Task: estimate the DFT-LDA result for the (11-20) hexagonal AlGaSr surface [P-6m2, No. 187] (4.4 Å thick film).
Answer: density of states within about 0.2 eV of the Fermi level 0.571 states/eV per atom

Q: What does GGA-PBE give for trigonal Ge5Si [P3m1, No. 156] (remark: doubtful: the gap is so narrow that the bands may be crossed or inverted)?
A: The calculated smallest direct gap is 0.068 eV.